{"formula": "O4SiZr", "sg": "C2", "xc": "GGA-PBE", "density [g/cm³]": 2.139, "mean distance to the nearest neighbour [Å]": 1.712, "lattice constant a [Å]": 5.876, "lattice constant b [Å]": 10.18, "lattice constant c [Å]": 9.520, "β of the conventional cell [°]": 90.00, "experiment": "O4SiZr (zircon, I41/amd): density 4.68 g/cm³ (theoretical density)"}